With optB88-vdW//rev-vdW-DF2, we obtain for the reaction SiBr* + H* → HBr* + Si* on Mo(110) (remark: not checked against measurements) a reaction energy with each species adsorbed separately of 1.55 eV. With rev-vdW-DF2, we obtain for conversion of the ring substituent C(CH)(CH3) to C(C)(CH3) in adsorbed cyclo[C(C(CH)(CH3))CHCHC(CH2)CHCH], with release of H* onto Ru(10-11) (remark: not checked against measurements) a reaction energy with each species adsorbed separately of -0.33 eV. Calculations on the reaction tBuCOOH → O2CtBu* + H* (by O-H scission, opening one of the surface's Si-O bonds; tBuCOOH = pivalic acid) on methylated a-SiO2 (SiOCH model) with 2.8 Si-CH3 and 1.4 OH per nm² (1.45 nm² cell) with r2SCAN+rVV10 (remark: not checked against measurements; one patch of a glass that a learned potential made; the slab may have a lower form) yield a reaction energy to the adsorbed products, relative to the separated reactants of -0.76 eV. With optB88-vdW//r2SCAN+rVV10, we obtain for the reaction N-H* + Ru(EtCp)2 → N-Ru(EtCp)* + EtCpH (Ru(EtCp)2 = bis(ethylcyclopentadienyl)ruthenium) at a full inhibitor layer of dichlorodimethylsilane (bound by SiMe2Cl2 + H* → SiC2H6Cl* + HCl; 2.6 per nm²) on amorphous Si3N4, surface groups: 4.3 NH2/nm² + 4.3 NH/nm² (1.16 nm² cell) (remark: not checked against measurements; its edge-sharing tetrahedra may be unusually reactive; one patch of a glass that a learned potential made; the slab has a lower form) a reaction energy to the adsorbed products, relative to the separated reactants of 2.67 eV.